DFT-r2SCAN run on beta-gallium oxide, Ca_Ga-Vac_O pair, charge +1, on the Ga site with 4 O at 1.84 to 1.87 Å, the O site with 3 Ga at 1.84 to 1.94 Å and the Ga site with 6 O at 1.94 to 2.07 Å, atom: Ga with 5 O at 1.83 to 2.31 Å, part of the defect finished: Bader charge of Ga (ground state) = 1.92 e
HSE06-D3(BJ)//r²SCAN+rVV10 run on MgF2 (110) surface, reaction Mg* + F* + C2H6(g) → Mg(C2H5)* + HF(g) at a top Mg atom (originally bonded to 5 F), 1.58 nm^2 surface supercell (remark: not checked against measurements) finished: reaction energy of the ligand's uptake = 3.48 eV
r²SCAN ΔSCF on HSE06 geometries run on SiO2 on polar 4H-SiC surfaces, Si atom (bonded to 3 O at 1.61 to 1.81 Å and 1 Si at 2.59 Å; 2.2 Å from the defect's centre; 2.0 Å into the amorphous SiO2 from the interface at the Si face (0001) of 4H-SiC) at an O vacancy with added 2 H (charge +2; 1.2 Å into the amorphous SiO2 from the interface at the Si face (0001) of 4H-SiC) in a stack (remark: atoms' shifts narrowly missed their lab check; one small model of the interface; the passivant doesn't stay bonded at the defect; the frozen core made Si's shifts 12% too large in test molecules) finished: core-level Si 2p binding-energy shift (relative to the same atom without the defect) = 0.69 eV
DFT-HSE06 run on zinc-blende GaP (space group F-43m), Mg on Ga's site next to a vacancy of P, in its lowest form at each charge (remark: not checked against measurements) finished: lowest principal value of the elastic dipole (positive if it expands the crystal) (charge 0) = -5.5 eV, middle principal value of the elastic dipole (positive if it expands the crystal) (charge 0) = -4.6 eV, highest principal value of the elastic dipole (positive if it expands the crystal) (charge 0) = -0.4 eV